compound; symmetry; system; functional; result
wurtzite aluminium nitride; P6₃mc; Hf_Al–Li_Al pair, charge +1, spin 1, about Cs symmetry, nucleus: Al with 4 N at 1.87 to 1.89 Å, 1.89 Å from the atom with the most spin, mean of 2 alike, the higher in isotropic coupling's size of 2 such; PBEsol on HSE06 geometries; "quadrupole coupling eQVzz/h of ²⁷Al 3.12 MHz; net spin on the atom (in its Voronoi cell) 0.000 electrons"
sapphire (aluminium oxide); -; Ca_Al–Cl_O pair, charge +1, spin 1/2, about C1 symmetry, nucleus: Al with 6 O at 1.78 to 2.22 Å, 2.22 Å from the atom with the most spin; HSE06; "quadrupole coupling eQVzz/h of ²⁷Al -7.65 MHz; field-gradient asymmetry η 0.73; net spin on the atom (in its Voronoi cell) -0.007 electrons; net s spin on the atom (in its PAW sphere) -0.003 electrons; net p spin on the atom (in its PAW sphere) -0.004 electrons; net d spin on the atom (in its PAW sphere) -0.001 electrons"